DFT results

formula  symmetry  system  method  result  lab value
SnCdO₃  R32  -  DFT-PBEsol  elastic stiffness coefficient c33 201.5 GPa; elastic stiffness coefficient c44 48.76 GPa; VRH Poisson's ratio 0.355; polycrystalline longitudinal elastic wave velocity vl 5.517 km s⁻¹; transverse wave speed cT in a polycrystalline solid 2.614 km s⁻¹; Debye temperature (elastic) 372.8 K  SnCdO3 (perovskite structure, Pnma): longitudinal speed of sound 6.33 km/s (polycrystal), transverse speed of sound 3.38 km/s (polycrystal)
ordered BaSe₀.₈Te₀.₂  I4/m  -  DFT-PBEsol  elastic stiffness coefficient c33 88.83 GPa; elastic stiffness coefficient c44 14.20 GPa; VRH Poisson's ratio 0.263; polycrystalline longitudinal elastic wave velocity vl 3.604 km s⁻¹; transverse wave speed cT in a polycrystalline solid 2.044 km s⁻¹; Debye temperature (elastic) 204.0 K  -
Nb5W4Mo  P4/mmm  -  DFT-HSE06  elastic stiffness coefficient c33 389.3 GPa; elastic stiffness coefficient c44 34.89 GPa; VRH Poisson's ratio 0.392; polycrystalline longitudinal elastic wave velocity vl 5.014 km s⁻¹; transverse wave speed cT in a polycrystalline solid 2.113 km s⁻¹; Debye temperature (elastic) 278.8 K  -
ordered ScSe₀.₂Te₀.₈  R-3m  -  DFT-r2SCAN  elastic stiffness coefficient c33 99.05 GPa; elastic stiffness coefficient c44 54.04 GPa; VRH Poisson's ratio 0.290; polycrystalline longitudinal elastic wave velocity vl 4.561 km s⁻¹; transverse wave speed cT in a polycrystalline solid 2.482 km s⁻¹; Debye temperature (elastic) 284.0 K  -
RaBi2O6  P-31m  -  DFT-PBEsol  elastic stiffness coefficient c33 80.03 GPa; elastic stiffness coefficient c44 28.71 GPa; VRH Poisson's ratio 0.322; polycrystalline longitudinal elastic wave velocity vl 3.847 km s⁻¹; transverse wave speed cT in a polycrystalline solid 1.972 km s⁻¹; Debye temperature (elastic) 250.9 K  -
TaRh2Al5  I4/mmm  -  DFT-r2SCAN  elastic stiffness coefficient c33 254.9 GPa; elastic stiffness coefficient c44 109.4 GPa; VRH Poisson's ratio 0.241; polycrystalline longitudinal elastic wave velocity vl 6.369 km s⁻¹; transverse wave speed cT in a polycrystalline solid 3.719 km s⁻¹; Debye temperature (elastic) 501.8 K  -
CdRuBa₂N  P4/mmm  -  GAM  elastic stiffness coefficient c33 192.7 GPa; elastic stiffness coefficient c44 24.16 GPa; VRH Poisson's ratio 0.273; polycrystalline longitudinal elastic wave velocity vl 3.602 km s⁻¹; transverse wave speed cT in a polycrystalline solid 2.013 km s⁻¹; Debye temperature (elastic) 219.8 K  -
ordered Sn₀.₅Si₁.₅O₃  R3  -  rev-vdW-DF2  elastic stiffness coefficient c33 38.41 GPa; elastic stiffness coefficient c44 5.52 GPa; VRH Poisson's ratio 0.287  -
Ba2SBr2  R-3m  -  DFT (LDA)  elastic stiffness coefficient c33 38.94 GPa; elastic stiffness coefficient c44 19.64 GPa; VRH Poisson's ratio 0.321  -
Ti₂Ca₂O₅  P4/mmm  in the Sr₂Ti₂O₅ lattice  DFT-PBEsol  elastic stiffness coefficient c33 130.8 GPa; elastic stiffness coefficient c44 40.04 GPa; VRH Poisson's ratio 0.298; polycrystalline longitudinal elastic wave velocity vl 6.992 km s⁻¹; transverse wave speed cT in a polycrystalline solid 3.753 km s⁻¹; Debye temperature (elastic) 533.7 K  -
ZnCu₂Rh₂  R-3m  -  DFT-PBEsol  elastic stiffness coefficient c33 327.1 GPa; elastic stiffness coefficient c44 64.70 GPa; VRH Poisson's ratio 0.312; polycrystalline longitudinal elastic wave velocity vl 5.419 km s⁻¹; transverse wave speed cT in a polycrystalline solid 2.831 km s⁻¹; Debye temperature (elastic) 403.9 K  -
VTiCSi  P-3m1  -  DFT-HSE06  elastic stiffness coefficient c33 389.5 GPa; elastic stiffness coefficient c44 191.2 GPa; VRH Poisson's ratio 0.223; polycrystalline longitudinal elastic wave velocity vl 8.976 km s⁻¹; transverse wave speed cT in a polycrystalline solid 5.357 km s⁻¹; Debye temperature (elastic) 775.9 K  -
ZrSe₂  P6₃mc  -  rVV10  elastic stiffness coefficient c33 41.10 GPa; elastic stiffness coefficient c44 6.50 GPa; VRH Poisson's ratio 0.275  -
AlCd₂AgTe₄  I-42m  -  DFT (LDA)  elastic stiffness coefficient c33 62.19 GPa; elastic stiffness coefficient c44 21.79 GPa; VRH Poisson's ratio 0.361; polycrystalline longitudinal elastic wave velocity vl 3.529 km s⁻¹; transverse wave speed cT in a polycrystalline solid 1.646 km s⁻¹; Debye temperature (elastic) 175.1 K  -
HfTa2SiC4  P3m1  -  DFT-PBEsol  elastic stiffness coefficient c33 251.8 GPa; elastic stiffness coefficient c44 50.00 GPa; VRH Poisson's ratio 0.351; polycrystalline longitudinal elastic wave velocity vl 5.376 km s⁻¹; transverse wave speed cT in a polycrystalline solid 2.574 km s⁻¹; Debye temperature (elastic) 363.4 K  -
Ti₂Si  I4/mcm  -  DFT-r2SCAN  elastic stiffness coefficient c33 315.9 GPa; elastic stiffness coefficient c44 133.3 GPa; VRH Poisson's ratio 0.204; polycrystalline longitudinal elastic wave velocity vl 8.153 km s⁻¹; transverse wave speed cT in a polycrystalline solid 4.973 km s⁻¹; Debye temperature (elastic) 656.9 K  -
WAu4  I4/m  -  DFT-PBEsol  elastic stiffness coefficient c33 236.3 GPa; elastic stiffness coefficient c44 44.45 GPa; VRH Poisson's ratio 0.412; polycrystalline longitudinal elastic wave velocity vl 3.645 km s⁻¹; transverse wave speed cT in a polycrystalline solid 1.409 km s⁻¹; Debye temperature (elastic) 186.5 K  -
Rb₃TeO₃F₃  R3  -  DFT-PBEsol  elastic stiffness coefficient c33 36.41 GPa; elastic stiffness coefficient c44 17.98 GPa; VRH Poisson's ratio 0.316; polycrystalline longitudinal elastic wave velocity vl 3.457 km s⁻¹; transverse wave speed cT in a polycrystalline solid 1.792 km s⁻¹; Debye temperature (elastic) 223.8 K  -
LiSc4Ir2  R-3m  -  DFT-HSE06  elastic stiffness coefficient c33 123.1 GPa; elastic stiffness coefficient c44 32.45 GPa; VRH Poisson's ratio 0.432; polycrystalline longitudinal elastic wave velocity vl 4.164 km s⁻¹; transverse wave speed cT in a polycrystalline solid 1.444 km s⁻¹; Debye temperature (elastic) 182.9 K  -
Ga₂NbTiAs₂  P4mm  -  DFT-PBEsol  elastic stiffness coefficient c33 221.7 GPa; elastic stiffness coefficient c44 46.23 GPa; VRH Poisson's ratio 0.283; polycrystalline longitudinal elastic wave velocity vl 5.498 km s⁻¹; transverse wave speed cT in a polycrystalline solid 3.024 km s⁻¹; Debye temperature (elastic) 394.2 K  -
BiZnBaSb  I4/mmm  -  DFT-r2SCAN  elastic stiffness coefficient c33 51.08 GPa; elastic stiffness coefficient c44 21.57 GPa; VRH Poisson's ratio 0.256; polycrystalline longitudinal elastic wave velocity vl 3.132 km s⁻¹; transverse wave speed cT in a polycrystalline solid 1.793 km s⁻¹; Debye temperature (elastic) 187.9 K  -
Al₇Ni₃Pt₂Co₂  P4/mmm  in the Ir₂Pt₂Ni₃Al₇ lattice  DFT-r2SCAN  elastic stiffness coefficient c33 175.4 GPa; elastic stiffness coefficient c44 100.6 GPa; VRH Poisson's ratio 0.330; polycrystalline longitudinal elastic wave velocity vl 5.364 km s⁻¹; transverse wave speed cT in a polycrystalline solid 2.705 km s⁻¹; Debye temperature (elastic) 383.9 K  -
Sc₃YO₆  R-3  -  DFT-r2SCAN  elastic stiffness coefficient c33 202.6 GPa; elastic stiffness coefficient c44 61.74 GPa; VRH Poisson's ratio 0.267; polycrystalline longitudinal elastic wave velocity vl 7.922 km s⁻¹; transverse wave speed cT in a polycrystalline solid 4.466 km s⁻¹; Debye temperature (elastic) 625.3 K  -
TiVInC  P63mc  -  DFT-HSE06  elastic stiffness coefficient c33 285.5 GPa; elastic stiffness coefficient c44 103.2 GPa; VRH Poisson's ratio 0.197; polycrystalline longitudinal elastic wave velocity vl 6.666 km s⁻¹; transverse wave speed cT in a polycrystalline solid 4.094 km s⁻¹; Debye temperature (elastic) 558.8 K  -
Li₂MnSiTe₄  I-42m  in the MgLi₂SiTe₄ lattice  DFT-PBEsol  elastic stiffness coefficient c33 31.89 GPa; elastic stiffness coefficient c44 9.65 GPa; largest local magnetic moment (spin contribution) 4.077 μ_B; VRH Poisson's ratio 0.329; polycrystalline longitudinal elastic wave velocity vl 3.089 km s⁻¹; transverse wave speed cT in a polycrystalline solid 1.559 km s⁻¹  -
Lu₃O  P6₃/mcm  in the Sc₃O lattice  DFT-PBEsol  elastic stiffness coefficient c33 215.2 GPa; elastic stiffness coefficient c44 67.73 GPa; VRH Poisson's ratio 0.275; polycrystalline longitudinal elastic wave velocity vl 4.140 km s⁻¹; transverse wave speed cT in a polycrystalline solid 2.306 km s⁻¹; Debye temperature (elastic) 293.4 K  -
La₂NOCl  P3m1  in the Ac₂NOCl lattice  DFT-r2SCAN  elastic stiffness coefficient c33 51.31 GPa; elastic stiffness coefficient c44 17.22 GPa; VRH Poisson's ratio 0.238; polycrystalline longitudinal elastic wave velocity vl 3.581 km s⁻¹; transverse wave speed cT in a polycrystalline solid 2.099 km s⁻¹; Debye temperature (elastic) 242.2 K  -
Ti₆NO  R-3  -  DFT-PBEsol  elastic stiffness coefficient c33 278.0 GPa; elastic stiffness coefficient c44 94.40 GPa; VRH Poisson's ratio 0.287; polycrystalline longitudinal elastic wave velocity vl 7.463 km s⁻¹; transverse wave speed cT in a polycrystalline solid 4.077 km s⁻¹; Debye temperature (elastic) 570.7 K  -
SnZnSe₃  R-3  -  DFT-PBEsol  elastic stiffness coefficient c33 23.65 GPa; elastic stiffness coefficient c44 4.69 GPa; VRH Poisson's ratio 0.308  -
Zn₃Nb₄  P6/mmm  -  DFT-PBEsol  elastic stiffness coefficient c33 326.3 GPa; elastic stiffness coefficient c44 86.82 GPa; VRH Poisson's ratio 0.256; polycrystalline longitudinal elastic wave velocity vl 5.972 km s⁻¹; transverse wave speed cT in a polycrystalline solid 3.421 km s⁻¹; Debye temperature (elastic) 451.6 K  -
Na2AlBO4  I-4  -  DFT-PBEsol  elastic stiffness coefficient c33 113.2 GPa; elastic stiffness coefficient c44 82.89 GPa; VRH Poisson's ratio 0.272; polycrystalline longitudinal elastic wave velocity vl 7.839 km s⁻¹; transverse wave speed cT in a polycrystalline solid 4.389 km s⁻¹; Debye temperature (elastic) 666.6 K  -
InZr₄Hf  P4/mmm  -  DFT-r2SCAN  elastic stiffness coefficient c33 115.7 GPa; elastic stiffness coefficient c44 55.14 GPa; VRH Poisson's ratio 0.331; polycrystalline longitudinal elastic wave velocity vl 4.258 km s⁻¹; transverse wave speed cT in a polycrystalline solid 2.142 km s⁻¹; Debye temperature (elastic) 251.9 K  -